Computed values

Task: estimate the GGA-PBEsol result for Al segregated at the Σ9 (114)[11̄0] symmetric tilt grain boundary in fcc Cu (1.08 nm² per solute atom) (remark: the same calculation in r2SCAN missed its lab check).
Answer: minimum segregation energy over all sites, relative to a substitutional site in bulk Cu (negative if bound) -0.11 eV

Q: What does GGA-PBEsol give for Cl at the coincidence interface of Cu(111) with O-terminated α-quartz SiO2(0001) (one solute atom per 0.66 nm², matched at 4:1 surface cells, rotated by 0°, SiO2 strained by 2.8% and 2.8%) (remark: not checked against measurements; an idealized interface, with no sites tried inside the SiO2)?
A: The minimum segregation energy over all sites, relative to a substitutional site in bulk Cu (negative if bound) is -1.96 eV.

Task: estimate the r²SCAN result for Mg at the coincidence heterointerface of Cu(111) on Si-terminated 3C-SiC(111) (substituting on the most compressed Cu site, one solute atom per 0.72 nm², matched at 13:9 surface cells, rotated by 13.9°, SiC strained by -1.4% and -1.4%) (remark: not checked against measurements; an idealized interface, with no sites tried inside the SiC).
Answer: segregation energy from substitutional solution in bulk copper (negative when the solute is bound) 0.05 eV

Q: What does r²SCAN give for palladium at the coincidence-lattice interface of copper (111) with the titanium-terminated (111) face of TiN (one solute atom per 0.66 nm², with TiN strained -2.4% and -2.4% to fit a 4:3 surface-cell match at 30° rotation) (remark: not checked against measurements; an idealized interface, with no sites tried inside the TiN)?
A: The minimum segregation energy over all sites, relative to a substitutional site in bulk Cu (negative if bound) is -0.26 eV.

Task: estimate the RPBE result for Al segregant at the coincidence interface between Cu(111) and β-Si₃N₄(0001) (one solute atom per 0.50 nm², with Si₃N₄ strained -0.3% and -0.3% to fit a 9:1 surface-cell match at 0° rotation) (remark: not checked against measurements; an idealized interface, with no sites tried inside the Si3N4).
Answer: minimum segregation energy over all sites, relative to a substitutional site in bulk Cu (negative if bound) -0.36 eV